Calculated properties

SiH3 adsorbed on Co/Si-terminated CoSi2(110) by optB88-vdW//rev-vdW-DF2 (remark: the same calculation in rev-vdW-DF2 missed its lab check) -> formation energy relative to SiH$_4$(g) and H$_2$(g) -0.95 eV
N$_2$ molecule at an interstitial site in amorphous InGaZnO with an In:Ga:Zn ratio of 1:1:4, cavity-adjacent position occupied in the 0 charge state by molecular N$_2$, with a 2.44 Å Zn–N bond and the second N uncoordinated by metal, ε$_F$ at the CBM, chemical potential taken from N$_2$ gas by HSE06 (remark: a learned potential made the glass; not checked against measurements; without dispersion; one site in one model) -> E^f (q = 0) 1.74 eV
Cl_i defect in amorphous In-Ga oxide, cation ratio In:Ga = 1:2, at a site where it rests at charge -1 as a chloride ion, with Cl bonded to Ga at 2.46 Å, Ga at 2.47 Å, In at 2.88 Å, Fermi level at the conduction band minimum, against ½Cl2 by DD-PBE0 (remark: a learned potential made the glass; not checked against measurements; one site in one model; includes a lasting rearrangement of the glass) -> E^f (q = -1) -1.21 eV
cyclo[C(CH(CH$_3$)$_2$)CHCHC(CH$_2$)CHCH](ads) on Ru(0001) by rev-vdW-DF2 (remark: this method missed its lab check) -> formation energy relative to CH$_4$(g) and H$_2$(g) 5.91 eV